Computed values

Task: estimate the LAK on r2SCAN geometries result for a Zn atom (bonded to 4 O; 2.73 Å from the defect) at an O vacancy holding one H (charge -1; as H on metal; the missing O was bonded to 4 Zn; nearest metals Zn at 1.8 Å, Zn at 1.8 Å, Zn at 2.0 Å, Zn at 2.2 Å and Ga at 3.1 Å) in amorphous oxide of Ga and Zn in the atomic ratio 1:2 (remark: such values missed their lab check; a learned potential made the glass; it may ionize in a larger cell; metals trap two of the electrons, and in HSE06 such forms are almost never as stable as charge +1).
Answer: ⁶⁷Zn NQCC (C_Q) 15.7 MHz

Task: estimate the LAK on r2SCAN geometries result for a Zn atom (bonded to 5 O; 3.32 Å from the defect) at an O vacancy holding one H (charge -1; as H on metal; the missing O was bonded to 1 In and 3 Zn; nearest metals In at 1.7 Å, Zn at 1.9 Å, Zn at 2.0 Å, Zn at 2.2 Å and Zn at 3.1 Å) in amorphous oxide of In and Zn in the atomic ratio 1:3 (remark: such values missed their lab check; a learned potential made the glass; it may ionize in a larger cell; metals trap two of the electrons, and in HSE06 such forms are almost never as stable as charge +1).
Answer: ⁶⁷Zn NQCC (C_Q) -12.1 MHz

Task: estimate the LAK on r2SCAN geometries result for a Zn atom (bonded to 4 O; 3.33 Å from the defect) at an O vacancy holding two H (charge +2; as one H on metal and a hydroxyl; the missing O was bonded to 2 Ga and 1 Zn; nearest metals Ga at 1.7 Å, Zn at 2.0 Å, Ga at 2.9 Å, Zn at 3.0 Å and Ga at 3.3 Å) in amorphous oxide of Ga and Zn in the atomic ratio 1:5 (remark: such values missed their lab check; a learned potential made the glass; the sign means little, as η is near 1).
Answer: ⁶⁷Zn NQCC (C_Q) -19.0 MHz

Q: What does HSE06 on r2SCAN geometries give for a Zn atom (bonded to 5 O; to 4 O without the defect; 2.63 Å from the defect) at an O vacancy holding two H (charge 0; as two H on metals; the missing O was bonded to 2 In and 2 Zn; nearest metals Zn at 1.9 Å, In at 2.4 Å, Zn at 2.6 Å, In at 2.8 Å and Zn at 3.0 Å) in amorphous oxide of In and Zn in the atomic ratio 1:2 (remark: such values missed their lab check; a learned potential made the glass)?
A: The ⁶⁷Zn NQCC (C_Q) is -25.9 MHz.